PBE run on CoNi2Cu in P3m1 (remark: doubtful: it includes the strain energy of another functional's geometry) finished: E_form = 0.07 eV per atom
PBE run on Mo2CSi in R-3m finished: E_form = -0.11 eV per atom
r²SCAN run on Fe2Co5 in I4/mmm, -1.5% biaxial strain in the (001) plane finished: N(E) within ~0.2 eV of E_F = 0.784 states/eV per atom, spin polarization near the Fermi level = -65.88 %, maximum site-projected spin moment = 2.850 Bohr magnetons
SevenNet-0 (machine-learned potential) run on Ge2Si3C3Sn2 in R3m finished: lowest ω_opt(Γ) (< 0 if imaginary) = 23.57 cm-1
PBE run on Ge₃Ru₄Sn in R3, No. 146 finished: volume per atom = 15.6 Å^3/atom
r2SCAN+rVV10 run on AlBNSb in P3m1, No. 156 finished: computed energy gap = 0.00 eV
PET-OMAD-S (machine-learned potential) run on Ba₂Bi in I4/mmm, No. 139, +2% (001) biaxial strain, out-of-plane dimension fixed finished: strain energy = 4.746 meV atom⁻¹, average in-plane stress (tensile positive) = 0.838 GPa
PBE+U run on AlAu₃Be₆Gd in R-3c, No. 167 finished: volume per atom = 14.6 Å^3/atom